Simulation summary

| formula | symmetry | theory | remark | result |
|---|---|---|---|---|
| triclinic BaAuS6 | P-1 | r2SCAN+rVV10 | - | cell volume per atom 24.3 Å³ per atom |
| rhombohedral Np6PuN12 | R-3 | DFT (r2SCAN) | - | DOS at the Fermi level 0.26 per eV per atom |
| trigonal Na2Nb2Se3S | P3m1 | DFT (r2SCAN) | - | effective mass of conduction electrons within the a–b plane 0.80 mₑ; c-axis electron effective mass 0.45 mₑ |
| orthorhombic KFeTiS3 | Cmcm | DFT (r2SCAN) | - | minimum iron–sulfur bond distance d_min 2.25 angstrom; minimum titanium–sulfur bond distance d_min 2.50 angstrom; minimum potassium–sulfur bond distance d_min 3.15 angstrom |
| RbKHfTe3 | P21/m | r2SCAN+rVV10 | - | absolute value of eQV_zz/h at the potassium nucleus 2.18 MHz; highest NQR transition frequency for K 1.10 MHz; electric field gradient Vzz at Hf -8.24 ×10²¹ V/m²; ηQ(Hf) 0.11; absolute value of eQV_zz/h at the hafnium nucleus 671 MHz; highest NQR transition frequency for Hf 144 MHz |
| rhombohedral ScCrN2 | R-3m | DFT (r2SCAN) | - | electron effective mass for density of states calculations 4.5 mₑ; effective density of states for electrons at room temperature 2.4e+20 cm^-3; energy separation to the next conduction band of the same spin 0.00 eV; hole effective mass mh* 1.2 mₑ; hole DOS effective mass 1.3 mₑ; VB effective density of states at room temperature 3.9e+19 cm^-3 |
| hexagonal Hf6PtAl2 | P-62m | DFT (r2SCAN) | - | average Bader volume of Hf 18.2 Å3; average Bader volume of Pt 26.4 Å3; average Bader volume of Al 22.8 Å3 |
| tetragonal YRh2GeSi | P4/nmm | DFT (r2SCAN) | metallic, and in good metals electrons carry most of the heat | Pugh's ratio B/G 2.90; longitudinal sound velocity 5.51 km/s; vt 2.68 km/s; Debye-averaged speed of sound 3.01 km/s; Debye temperature θD 349 K; κL,min 0.92 W/m-K |
| trigonal Ta3CrGa2C2 | P3m1 | DFT (r2SCAN) | - | average Bader volume of Ta 13.7 Å3; average Bader volume of Cr 10.0 Å3; average Bader volume of Ga 18.4 Å3; average Bader volume of C 10.8 Å3 |
| tetragonal Sc2VRu5B2 | P4/mbm | DFT (r2SCAN) | - | electric field gradient Vzz at Sc 2.64 ×10²¹ V/m²; ηQ(Sc) 0.77; absolute value of eQV_zz/h at the scandium nucleus 14.0 MHz; highest NQR transition frequency for Sc 2.82 MHz; electric field gradient Vzz at V -1.74 ×10²¹ V/m²; ηQ(V) 0.00 |
| Pb3(AsO4)Br3 | R3m | r2SCAN+rVV10 | - | cell volume per atom 25.9 Å³ per atom |
| monoclinic Rb2K3PuO6 | C2/m | r2SCAN+U | - | convex hull distance ΔE_hull 11 meV per atom; ρ 4.54 g cm⁻³ |